Calculated properties

Compound	System	Theory	Remark	C_Q (e²qQ/h) of ⁷¹Ga [MHz]	EFG tensor asymmetry
amorphous InGaZnO4 of low density (5.24 g/cm³)	Ga atom (with a share of the trapped electrons; neighbours O at 1.88, 1.91 and 1.93 Å; nearest metal Ga at 2.67 Å; 1.6 Å from the defect) at an O vacancy (charge 0; the missing O was bonded to 2 Ga and 1 Zn; nearest metals Ga at 1.6 Å, Ga at 1.7 Å, Zn at 2.6 Å, Ga at 3.3 Å and Zn at 3.5 Å)	LAK on r²SCAN geometries	such values missed their lab check; a learned potential made the glass	-12.9	0.02